Calculated properties

According to r2SCAN, In3O3Y (space group P-3m1) (spin-restricted) has a heat of formation of -1.8 eV atom⁻¹.
At the r2SCAN level, O5WZn2 (space group P2_1/c) shows a heat of formation of -1.9 eV atom⁻¹.
At the r2SCAN+rVV10 level, F6OSiTi (space group R3m) shows a heat of formation of -3.4 eV atom⁻¹.
At the r2SCAN+U level, CoRh3O6 (space group I41/amd) shows a heat of formation of -1.0 eV atom⁻¹.
According to r2SCAN+U, GdMnO6RhSr (space group Pc) has a heat of formation of -2.5 eV atom⁻¹.
At the r2SCAN+U+rVV10 level, O7V2W (space group P2_1) shows a heat of formation of -2.3 eV atom⁻¹.
At the r2SCAN level, Fe3Cu5 (space group I4/mmm) shows a heat of formation of 0.2 eV atom⁻¹.
At the r2SCAN+U level, CrNbO6W (space group P4_2nm) shows a heat of formation of -2.5 eV atom⁻¹.
According to r2SCAN, Ru2Ti (space group Cm) has a heat of formation of -0.5 eV atom⁻¹.
At the r2SCAN level, AlMo3N5 (space group P-1) shows a heat of formation of -0.8 eV atom⁻¹.
According to r2SCAN, AlMnNi (space group Imma) has a heat of formation of -0.4 eV atom⁻¹.
According to r2SCAN+rVV10, Sb2SiS5 (space group P21/c) has a heat of formation of -0.4 eV atom⁻¹.
According to r2SCAN+rVV10, As2O5Zr (space group C2/c) has a heat of formation of -2.1 eV atom⁻¹.
According to r2SCAN, Nb3Cr3C (space group Fd-3m) has a heat of formation of -0.1 eV atom⁻¹.
According to r2SCAN, Al3Si (space group Cmmm) has a heat of formation of 0.1 eV atom⁻¹.
At the r2SCAN+U level, Mg2O8V5 (space group P4_2/mmc) shows a heat of formation of -2.4 eV atom⁻¹.